Task: estimate the r2SCAN + T-matrix and Boltzmann transport result for a cobalt atom occupying a carbon lattice site (CoC) in 4H-SiC (4H polytype, quasi-cubic (k) C site, charge -1, Co relaxed off the site, like an interstitial beside a vacancy, no free-carrier scattering, 1e20 defects/cm³, averaged over directions) (remark: this method missed its lab check on dopants that give free carriers; the defect's scattering is probably a little low).
Answer: lattice thermal conductivity reduction at 300 K 66 % and additional thermal resistivity at 300 K 4.5 m K/kW

Q: What does transition-state theory on rev-vdW-DF2//r2SCAN+rVV10 give for the reaction Mo(CO)6 → Mo(CO)5* + CO* at a full inhibitor layer of aniline (bound by aniline → C6H6N* + ½ H2; 2.0 per nm²) on W(110) (clean surface) (1.48 nm² cell, gas at 10 Pa) (remark: not checked against measurements; an upper limit; with estimated vibrations)?
A: The log10 of the reactive sticking probability at 250 °C is 0.0.

Task: estimate the optB86b-vdW result for monolayer WSe2 capped with one layer of H-MoSTe (inner S, central Mo, outer Te) in the AbA CbC arrangement (sites lettered from the bottom, anions in capitals, strained to a common lattice) (remark: not checked against measurements).
Answer: valence band edge referenced to the upper vacuum level -3.853 eV and conduction band minimum relative to the top vacuum level -3.477 eV

Task: estimate the scalar-relativistic Hartree-Fock result for the Co + Ta system (two neutral atoms in free space) (lowest electronic state found, relative to the separate atoms) (remark: not checked against measurements; lacks spin-orbit coupling, which matters here).
Answer: V(r = 1 Å) 130.9 eV, V(r = 1.1 Å) 79.67 eV, V(r = 1.2 Å) 49.32 eV, V(r = 1.3 Å) 31.47 eV, V(r = 1.4 Å) 21.02 eV and V(r = 1.5 Å) 14.85 eV

Q: What does ωB97X-D3(BJ) give for gaseous SnCl3(acac) (name: (acetylacetonato)trichlorotin)?
A: The minimum Cl-Sn-O angle is 85 degrees, the largest ∠Cl–Sn–O is 170 degrees and the angle between two Sn–O bonds is 83 degrees.

Task: estimate the DLPNO-CCSD(T)/CBS//B3LYP-D4 plus ωB97M-V/SMD solvation with no outer waters and a literature proton hydration energy result for the dissociation of C2H4O3 into H⁺ and C2H3O3⁻ in aqueous solution (ligand, in any protonation state: glycolate) (remark: the same calculation in ωB97M-V/SMD missed its lab check; the method's mean absolute error on like measurements is 3.2 log units).
Answer: pK_a at 25 °C 5.9

Q: What does optB88-vdW//rev-vdW-DF2 give for Co(PF3)* → Co* + PF3* on the Si-terminated (111) surface of CoSi2 (remark: this method puts whole depositions too far uphill)?
A: The reaction energy at infinite separation of the adsorbed species is 0.59 eV.

Q: What does ωB97X-D3(BJ) give for gaseous MgH(OiPr) (name: hydrido(isopropoxo)magnesium)?
A: The Mg partial atomic charge (Hirshfeld) is 0.63 e, the Hirshfeld partial charge on the terminal hydrogen bound to the central magnesium is -0.24 e and the OiPr Hirshfeld charge is -0.39 e.

Q: What does r2SCAN with half a core hole give for an O atom (neighbours Ga at 1.87 Å (which has 5 O), Zn at 1.97 Å (4 O), In at 2.23 Å (5 O), In at 2.31 Å (6 O); 2.96 Å from the defect) at an O vacancy (charge 0; the missing O was bonded to 2 In and 2 Zn; nearest metals Zn at 1.6 Å, Zn at 1.7 Å, In at 1.9 Å, In at 2.6 Å and Ga at 3.4 Å) in a-InGaZnO (In:Ga:Zn = 2:1:2) (1 eV broadening, energy scale calibrated to ZnO's measured peak) (remark: not checked against measurements; a learned potential made the glass)?
A: The O K-edge XAS peak cross-section (1st of 3 peaks) is 0.92 Mb, the absolute height of the 2nd of 3 peaks in the oxygen K-edge absorption spectrum is 1.28 Mb and the σ_peak (O K-edge XAS, peak 3 of 3) is 0.40 Mb.

Task: estimate the HSE06 on r2SCAN geometries result for an O atom (bonded to 4 In; 2.69 Å from the defect) at interstitial H (charge -1; as H on metal; nearest metals In at 1.9 Å, In at 2.0 Å, In at 2.2 Å, In at 3.2 Å and Zn at 3.3 Å) in amorphous In-Zn oxide (In:Zn = 5:1) (remark: such values missed their lab check; a learned potential made the glass; usually not the lowest form at this charge).
Answer: ¹⁷O C_Q 2.60 MHz

Q: What does ωB97M-V//ωB97X-D3(BJ) give for gaseous HfEt⁻ (anion of: ethylhafnium) (remark: more diffuse functions might bind the anion more; the ion is at best metastable)?
A: The spin multiplicity of the ground state is 3.

Task: estimate the HSE06 on r2SCAN geometries result for 30° Shockley partials in cubic GaSb (space group F-43m) (Burgers vector 1/6⟨112⟩, line along ⟨110⟩, glide plane (111), core structure: Ga core: glide set, with its core atoms paired along the line; Sb core: glide set, unreconstructed, dipole array with cores 21 Å apart) (remark: not checked against measurements; the cell has little or no gap, so it may not be converged).
Answer: total energy per unit length of dislocation line, E_core + E_el + E_SF, Ga/Sb core average 0.376 eV/Å

Task: estimate the transition-state theory on optB88-vdW//r2SCAN+rVV10 result for tricarbonyl(cycloheptatriene)molybdenum adsorbed on a full inhibitor layer of bis(dimethylamino)dimethylsilane (bound by SiMe2(NMe2)2 → SiC6H17N2* + ½ H2; 2.0 per nm²) on Mo(110) (clean surface) (1.54 nm² cell, gas at 10 Pa) (remark: not checked against measurements; it binds more strongly between the inhibitors; with estimated vibrations).
Answer: log₁₀ of the equilibrium fractional surface coverage of the undissociated molecule at 250 °C, reactions excluded -6.8

Task: estimate the r2SCAN with HSE06 band edges result for a gallium atom occupying a zirconium lattice site (GaZr) in monoclinic HfZrO4 (space group P21) (an ordered alloy) (remark: may be too deep; the host's gap may be too narrow; the carriers probably lie mostly on the host's atoms; this method missed its lab check).
Answer: (+1/-1) level relative to the valence band maximum 1.05 eV and (+1/-1) level's depth below the conduction band minimum 4.66 eV

Task: estimate the PBE0-D3(BJ)/SMD//B3LYP-D4 with no outer waters and a literature proton hydration energy result for the aqueous equilibrium C6H11N3O2²⁺ ⇌ C6H10N3O2⁺ + H⁺ (ligand, in any protonation state: L-histidinate) (remark: the same calculation in ωB97M-V/SMD missed its lab check; the method's mean absolute error on like measurements is 3.8 log units).
Answer: pK_a at 25 °C 0.2

Q: What does transition-state theory on rev-vdW-DF2//r2SCAN+rVV10 give for the reaction Ge2H6(g) → Ge2H5* + H* (dissociative adsorption) at two bonded surface atoms (bare Ge and bare Ge) on H-covered Ge(110) surface, apart from the reacting sites (1.36 nm² cell) (remark: r2SCAN+rVV10 missed its lab check on barriers)?
A: The log10(rate/s⁻¹) per free site from the gas at 1 Torr, 300 °C is -2.5, the log10(rate/s⁻¹) per free site from the gas at 1 Torr, 400 °C is -1.9, the log10(rate/s⁻¹) per free site from the gas at 1 Torr, 500 °C is -1.4, the log10 of the surface reaction rate constant in s⁻¹, starting from the adsorbed state, at 300 °C is 5.6, the log10 of the surface reaction rate constant in s⁻¹, starting from the adsorbed state, at 400 °C is 6.6 and the log10 of the surface reaction rate constant in s⁻¹, starting from the adsorbed state, at 500 °C is 7.3.